{"formula": "WMo", "sg": "Pmmm, orthorhombic", "case": "(100) plane strained biaxially by -4.5%", "xc": "EAM (force field)", "strain energy per atom [meV atom⁻¹]": 105.4, "mean biaxial stress (tension positive) [GPa]": -22.83}
{"formula": "YbMg2Bi2", "sg": "P-3m1, trigonal", "case": "biaxially strained by +2.4% in the (0001) plane, cell otherwise fixed", "xc": "SevenNet-0 (machine-learned potential)", "strain energy per atom [meV atom⁻¹]": 6.194, "mean biaxial stress (tension positive) [GPa]": 1.281}
{"formula": "WMoSe4", "sg": "Pmmn, orthorhombic", "case": "-3% strain applied along the [001] axis", "xc": "GFN1-xTB (tight binding)", "strain energy per atom [meV atom⁻¹]": 8.587, "axial stress under uniaxial loading (tensile positive) [GPa]": -4.919}
{"formula": "MgPbBi2", "sg": "P4/mmm, tetragonal", "case": "biaxially strained by +2.4% in the (001) plane, cell otherwise fixed", "xc": "DFT (PBEsol)", "remark": "doubtful", "strain energy per atom [meV atom⁻¹]": 9.271}
{"formula": "SnPtS3Se", "case": "2D form, +1.5% uniaxial strain along the shortest lattice vector", "xc": "MACE-MPA-0+D3(BJ) (machine-learned potential)", "strain energy per atom [meV atom⁻¹]": 1.839, "in-plane uniaxial stress (+ tensile, − compressive) [N/m]": 1.031}
{"formula": "CoNiSi4", "sg": "C2/m, monoclinic", "case": "-1.5% strain applied along the [001] axis", "xc": "GFN1-xTB (tight binding)", "strain energy per atom [meV atom⁻¹]": 0.785, "axial stress under uniaxial loading (tensile positive) [GPa]": -1.273}
{"formula": "HfNb2CN2", "sg": "Imm2", "case": "+1.2% uniaxial strain along [010]", "xc": "PET-MAD-S 1.6 (machine-learned potential)", "strain energy per atom [meV atom⁻¹]": 2.518, "axial stress under uniaxial loading (tensile positive) [GPa]": 5.928}
{"formula": "FeCo2Ni4Au", "sg": "Pmm2, orthorhombic", "case": "biaxially strained by +2% in the (100) plane, cell otherwise fixed", "xc": "MACE-MPA-0 (machine-learned potential)", "strain energy per atom [meV atom⁻¹]": 11.50, "mean biaxial stress (tension positive) [GPa]": 7.219}
{"formula": "V2SiN2S2", "sg": "P-6m2, hexagonal", "case": "(0001) plane strained biaxially by -0.8%", "xc": "r2SCAN+rVV10", "strain energy per atom [meV atom⁻¹]": 2.550, "mean biaxial stress (tension positive) [GPa]": -4.403}
{"formula": "YAgO2", "sg": "P63/mmc", "case": "+3.6% biaxial strain in the (0001) plane", "xc": "PET-OMAD-S+D3(BJ) (machine-learned potential)", "strain energy per atom [meV atom⁻¹]": 23.23, "mean biaxial stress (tension positive) [GPa]": 6.152}
{"formula": "TaNbO5", "sg": "P2/m, monoclinic", "case": "(001) plane strained biaxially by +2.4%", "xc": "DFT (r2SCAN)", "strain energy per atom [meV atom⁻¹]": 2.773, "mean biaxial stress (tension positive) [GPa]": 1.304}
{"formula": "Co4Cu3", "sg": "P3m1, trigonal", "case": "+1.5% shear deformation between [1-100] and [11-20]", "xc": "MEAM (force field)", "strain energy per atom [meV atom⁻¹]": 0.618, "shearing stress (τ) [GPa]": 1.153}
{"formula": "NiCo2B", "sg": "Pnma", "case": "+2.25% biaxial strain in the (001) plane", "xc": "PET-OMat-S (machine-learned potential)", "strain energy per atom [meV atom⁻¹]": 8.752, "mean biaxial stress (tension positive) [GPa]": 6.533}
{"formula": "Pb5Sn2S5Se2", "sg": "R3m, rhombohedral", "case": "biaxially strained by +3% in the (10-10) plane, cell otherwise fixed", "xc": "PET-OMAD-S (machine-learned potential)", "strain energy per atom [meV atom⁻¹]": 15.57, "mean biaxial stress (tension positive) [GPa]": 2.751}
{"formula": "WPO5", "sg": "Pnma, orthorhombic", "case": "(001) plane strained biaxially by -0.5%", "xc": "PET-OMAD-S (machine-learned potential)", "strain energy per atom [meV atom⁻¹]": 0.450, "mean biaxial stress (tension positive) [GPa]": -1.024}
{"formula": "Zn4Se2STe", "sg": "Pm, monoclinic", "case": "(010) plane strained biaxially by -1.5%", "xc": "Stillinger-Weber (force field)", "strain energy per atom [meV atom⁻¹]": 4.364, "mean biaxial stress (tension positive) [GPa]": -2.008}
{"formula": "CuPt-ordered Ga2PAs", "case": "+0.8% strain applied along the [0001] axis", "xc": "DFT (PBE)", "strain energy per atom [meV atom⁻¹]": 0.520, "axial stress under uniaxial loading (tensile positive) [GPa]": 1.066}
{"formula": "sphalerite (zinc monosulfide)", "case": "+4.5% shear deformation between [110] and [001]", "xc": "WC", "strain energy per atom [meV atom⁻¹]": 5.507, "shearing stress (τ) [GPa]": 2.039}
{"formula": "SnSi2C3", "sg": "P3m1, trigonal", "case": "(0001) plane strained biaxially by -1%", "xc": "RPBE+D3", "strain energy per atom [meV atom⁻¹]": 3.458, "mean biaxial stress (tension positive) [GPa]": -4.221}
{"formula": "CaTiCo10", "sg": "P6/mmm", "case": "-4.5% biaxial strain in the (0001) plane", "xc": "PET-OMat-S (machine-learned potential)", "strain energy per atom [meV atom⁻¹]": 46.49, "mean biaxial stress (tension positive) [GPa]": -14.01}
{"formula": "Ti8CN3", "sg": "C222", "case": "+3% biaxial strain in the (001) plane", "xc": "PET-MAD-S 1.6 (machine-learned potential)", "strain energy per atom [meV atom⁻¹]": 21.26, "mean biaxial stress (tension positive) [GPa]": 8.623}
{"formula": "Cd2SSe", "sg": "R3m, rhombohedral", "case": "(0001) plane strained biaxially by +3%", "xc": "DFT (PBEsol)", "strain energy per atom [meV atom⁻¹]": 12.94, "mean biaxial stress (tension positive) [GPa]": 2.685}
{"formula": "ZrTaTi2Si4", "sg": "Pmmm, orthorhombic", "case": "biaxially strained by -3.6% in the (100) plane, cell otherwise fixed", "xc": "PET-OMAD-S (machine-learned potential)", "strain energy per atom [meV atom⁻¹]": 40.46, "mean biaxial stress (tension positive) [GPa]": -12.69}
{"formula": "TiVP2S6", "case": "2D form, biaxially strained in plane by -1.6%", "xc": "PET-OMat-S (machine-learned potential)", "strain energy per atom [meV atom⁻¹]": 4.259, "mean in-plane stress (σ_xx + σ_yy)/2 (negative in compression) [N/m]": -1.465}